DFT results

α-cristobalite SiO2(101) with 4.9 Si-H per nm², Mo(CO)6 adsorbed, 1.63 nm² cell by transition-state theory on ωB97M-V//r²SCAN+rVV10 (remark: not checked against measurements) → log10 of the molecular desorption rate constant in s⁻¹ at 150 °C 12.5
a-Al2O3 with a surface OH coverage of 7.2 per nm², GaCl3 adsorbed on a full inhibitor layer of (dimethylamino)trimethylsilane (bound by SiMe3(NMe2) + H* → SiC3H9* + C2H7N; 2.7 per nm²), less one molecule per cell,, 1.11 nm² cell by transition-state theory on r²SCAN+rVV10 (remark: not checked against measurements; one patch of a glass that a learned potential made; the slab has a lower form; with estimated vibrations) → log10 of the molecular desorption rate constant in s⁻¹ at 150 °C -7.3, log10 of the molecular desorption rate constant in s⁻¹ at 250 °C -2.4, log10 of the molecular desorption rate constant in s⁻¹ at 350 °C 0.9